Calculations on In(Al) in Co2Al2Si [P-3m1, No. 164] (substitution level 1/12) with r2SCAN yield a substitution energy of 1.29 eV.
With PBEsol+DMFT, we obtain for a (001) film of FeF2 (about 10 Å thick, with Cl for the outermost F) a computed band gap of 3.65 eV.
With vdW-DF3-opt2, we obtain for the Y2Te3 (001) surface [Fddd, No. 70] (film 19.3 angstroms in thickness) (remark: doubtful: it includes the strain energy of another functional's geometry) a surface energy of 0.50 J/m².
Calculations on neutral Au(Ga) in Au6Cu3Ga2 [P-1, No. 2] (33-atom supercell, elemental reference states) with r²SCAN+SOC (remark: doubtful: it includes the strain energy of another functional's geometry) yield a formation energy of 0.33 eV.